Computed values

Task: estimate the transition-state theory on HSE06//r²SCAN+rVV10 with r²SCAN+rVV10's prefactor result for a Zn monomer on bare GaN(101̄0) (remark: the same calculation in r2SCAN+rVV10 missed its lab check on barriers).
Answer: hopping rate per path in the second easiest direction at 25 °C 1.2 s⁻¹, hopping rate per path in the second easiest direction at 100 °C 600 s⁻¹, hopping rate per path in the second easiest direction at 250 °C 730000 s⁻¹ and hopping rate per path in the second easiest direction at 400 °C 3.7e+07 s⁻¹

Task: estimate the transition-state theory on RPBE with PBEsol's prefactor result for a single Co adatom on Mo(100) (remark: the same calculation in r2SCAN+rVV10 missed its lab check on barriers; the program warned about an electronic state; functionals disagree on its spin).
Answer: hopping rate per path in the second easiest direction at 25 °C 3.1e-05 s⁻¹, hopping rate per path in the second easiest direction at 100 °C 0.085 s⁻¹, hopping rate per path in the second easiest direction at 250 °C 720 s⁻¹ and hopping rate per path in the second easiest direction at 400 °C 110000 s⁻¹

Q: What does transition-state theory on r²SCAN+rVV10 with rev-vdW-DF2's prefactor give for N/β-Mo₂N(001) (single adatom, clean surface) (remark: this method missed its lab check on barriers; the slab's magnetism may be an artefact)?
A: The hopping rate per path in the second easiest direction at 25 °C is 1.8e-27 s⁻¹, the hopping rate per path in the second easiest direction at 100 °C is 1.5e-19 s⁻¹, the hopping rate per path in the second easiest direction at 250 °C is 1.5e-10 s⁻¹ and the hopping rate per path in the second easiest direction at 400 °C is 1.5e-05 s⁻¹.

Task: estimate the transition-state theory on RPBE with PBEsol's prefactor result for one adsorbed Mo atom on an Rh(110) substrate (remark: the same calculation in r2SCAN+rVV10 missed its lab check on barriers; the adatom is metastable, as it's lower once it enters or rearranges the surface).
Answer: hopping rate per path in the second easiest direction at 25 °C 1.1e-16 s⁻¹, hopping rate per path in the second easiest direction at 100 °C 5.2e-11 s⁻¹, hopping rate per path in the second easiest direction at 250 °C 0.00015 s⁻¹ and hopping rate per path in the second easiest direction at 400 °C 0.55 s⁻¹

Task: estimate the transition-state theory on r²SCAN+rVV10 result for a single Cu adatom on bare α-quartz SiO2(0001), closed by siloxane bridges (remark: this method missed its lab check on barriers; the prefactor is assumed, and may be tenfold off).
Answer: hopping rate per path in the second easiest direction at 25 °C 1.5e+11 s⁻¹

Q: What does transition-state theory on RPBE with r²SCAN+rVV10's prefactor give for a single Cu atom adsorbed on W(110) precovered with a (2×1) half monolayer of O in threefold hollows (remark: the same calculation in r2SCAN+rVV10 missed its lab check on barriers)?
A: The hopping rate per path in the second easiest direction at 25 °C is 2.4e-16 s⁻¹, the hopping rate per path in the second easiest direction at 100 °C is 9.4e-11 s⁻¹, the hopping rate per path in the second easiest direction at 250 °C is 0.00022 s⁻¹ and the hopping rate per path in the second easiest direction at 400 °C is 0.76 s⁻¹.

Q: What does transition-state theory on r²SCAN+rVV10 give for a F monomer on bare AlN(101̄0) (remark: this method missed its lab check on barriers)?
A: The hopping rate per path in the second easiest direction at 25 °C is 1.5e-40 s⁻¹, the hopping rate per path in the second easiest direction at 100 °C is 7.3e-30 s⁻¹, the hopping rate per path in the second easiest direction at 250 °C is 1.2e-17 s⁻¹ and the hopping rate per path in the second easiest direction at 400 °C is 7e-11 s⁻¹.

Task: estimate the transition-state theory on r²SCAN+rVV10 result for Cu adatom on Cu(110), ε_biax = +1.5% (remark: not checked against measurements).
Answer: hopping rate per path in the second easiest direction at 25 °C 1.2e-10 s⁻¹, hopping rate per path in the second easiest direction at 100 °C 4e-06 s⁻¹, hopping rate per path in the second easiest direction at 250 °C 0.55 s⁻¹ and hopping rate per path in the second easiest direction at 400 °C 390 s⁻¹

Q: What does transition-state theory on r²SCAN+rVV10 give for a single Ni adatom on Si(100)-(2×1), with one Cl on each dimer atom (remark: this method missed its lab check on barriers; it lies within the top layers, so is no ordinary adatom)?
A: The hopping rate per path in the second easiest direction at 25 °C is 5.6e-11 s⁻¹, the hopping rate per path in the second easiest direction at 100 °C is 2.4e-06 s⁻¹, the hopping rate per path in the second easiest direction at 250 °C is 0.45 s⁻¹ and the hopping rate per path in the second easiest direction at 400 °C is 380 s⁻¹.

Q: What does transition-state theory on rev-vdW-DF2 give for a single Ni adatom on bare tetragonal W2N(001), of the β-Mo2N type (remark: the same calculation in r2SCAN+rVV10 missed its lab check on barriers; the adatom is metastable, as it's lower once it enters or rearranges the surface; the surface is metastable, as it has a lower form)?
A: The hopping rate per path in the second easiest direction at 25 °C is 3.3e-07 s⁻¹, the hopping rate per path in the second easiest direction at 100 °C is 0.0019 s⁻¹, the hopping rate per path in the second easiest direction at 250 °C is 38 s⁻¹ and the hopping rate per path in the second easiest direction at 400 °C is 9100 s⁻¹.

Q: What does transition-state theory on PBEsol give for a single Ru adatom on the Ru(101̄0) surface (remark: the same calculation in r2SCAN+rVV10 missed its lab check on barriers; functionals disagree on its spin)?
A: The hopping rate per path in the second easiest direction at 25 °C is 1.8e-10 s⁻¹, the hopping rate per path in the second easiest direction at 100 °C is 4.7e-06 s⁻¹, the hopping rate per path in the second easiest direction at 250 °C is 0.52 s⁻¹ and the hopping rate per path in the second easiest direction at 400 °C is 320 s⁻¹.

Q: What does transition-state theory on rev-vdW-DF2 with r²SCAN+rVV10's prefactor give for one Ir atom adsorbed on bare NiSi(010) (Pnma, b < a and b < c) (remark: the same calculation in r2SCAN+rVV10 missed its lab check on barriers; the adatom is metastable, as it's lower once it enters or rearranges the surface; probably depends on the cell's size; the thin slab distorts; the surface is metastable, as it has a lower form)?
A: The hopping rate per path in the second easiest direction at 25 °C is 5.6e-36 s⁻¹, the hopping rate per path in the second easiest direction at 100 °C is 2.3e-26 s⁻¹, the hopping rate per path in the second easiest direction at 250 °C is 2.1e-15 s⁻¹ and the hopping rate per path in the second easiest direction at 400 °C is 2.6e-09 s⁻¹.